Simulation summary

When Dy₂NiIr [P2₁/m, no. 11] is calculated with r2SCAN, the formation enthalpy is -0.72 eV/atom.
We ran r2SCAN on SrPtSb [P-6m2] and found that its formation enthalpy is -1.08 eV/atom.